Computed values

We ran DFT-HSE06 on Ti4CoSi [I422, #97] (remark: doubtful: it includes the strain energy of another functional's geometry) and found that its heat of formation is -0.3 eV per atom.